At the MACE-MPA-0 (machine-learned potential) level, CsRbAg6S4 (C2/m) shows a formation energy of -0.4 eV per atom.
At the r2SCAN level, Ba3SrNi2Bi2O12 (P-4m2) shows a formation energy of -1.9 eV per atom.